Calculated properties

Calculations on MoOI2* on the Si-terminated hexagonal MoSi2(10-11) surface with rev-vdW-DF2 yield a Mo-O bond length within the adsorbate of 2.03 Å. With rev-vdW-DF2, we obtain for the MoO((CH3)3CN) surface species on Mo(111) a Mo-O bond length within the adsorbate of 1.97 Å.